DFT results

With HSE06 hybrid DFT, we obtain for the magnesium cadmium mercury telluride Mg2CdHgTe4 (space group P3m1) (-1% biaxial strain parallel to (0001)) a perpendicular strain ε⊥ along the (0001) normal of 0.777 %.

Calculations on Hg4Se3S (space group Amm2) (-3% uniaxial strain along [010]) with AM05 yield a total energy per atom referenced to zero strain of 2.725 meV/atom and a uniaxial stress (tension positive) of -1.001 GPa.

With HSEsol, we obtain for the barium cadmium sulfide BaCd2S3 (space group Immm) (at the lattice parameters of BaSr2S3) a lowest optical-branch frequency at the BZ center (negative for an imaginary mode) of -164.6 cm⁻¹.

With DFT (PBEsol), we obtain for NiGe2 (nickel digermanide) (space group Pnnm) a longitudinal sound velocity vl (polycrystalline) of 5.247 km/s, a transverse wave speed cT in a polycrystalline solid of 2.877 km/s and a Debye characteristic temperature from elastic data of 386.4 K.

With rSCAN, we obtain for TaVPt6 (space group Cmmm) a theoretical bandgap energy of 0.00 eV.

Calculations on the Ba-Eu-Ca-Mg compound Ba2EuCaMg2 (space group I4/mmm) with MACE-MPA-0 (machine-learned potential) (remark: not the ground state) yield an enthalpy of formation of -0.02 eV/atom.

Calculations on V2Ru3Zn (space group P4/mmm) (-1.6% uniaxial strain along [001]) with HSE12 yield an average volume per atom of 13.1 Å³ per atom.

With PBEsol+SOC, we obtain for the Zr-V-Ru compound ZrVRu2 (space group P4/mmm) a net spin moment of 0.17 μB per atom.